Simulation summary

AlH adsorbate on Co(0001) / rev-vdW-DF2 / shortest bond from adsorbate Al to surface Co: 2.42 Å / Al-H bond length within the adsorbate: 1.59 Å
Al(CH3CH(CH2)CH3)3 adsorbed on Al/Co-terminated CoAl(110) precovered with 3.8 CO per nm², 1.6 nm² surface supercell / rev-vdW-DF2 (remark: an adsorbed state may be short-lived; it may split as it lands) / shortest bond from adsorbate Al to surface Co: 2.59 Å / shortest bond from adsorbate Al to surface Al: 2.80 Å / shortest bond from adsorbate C to surface Co: 2.35 Å / shortest bond from adsorbate H to surface Co: 1.73 Å / longest Al-C bond length within the adsorbate: 2.08 Å / longest C-C bond length within the adsorbate: 1.55 Å